Computed values

| formula | system | functional | remark | highest harmonic wavenumber of the defect's atoms, with the host held [cm-1] | Bader charge of that F [e] |
|---|---|---|---|---|---|
| F interstitial defect in amorphous In$_2$O$_3$ | -1 charge state, F as fluoride coordinated to three In atoms at 2.21, 2.22 and 2.44 Å | DFT (r2SCAN) | a learned potential made the glass | 363 | -0.80 |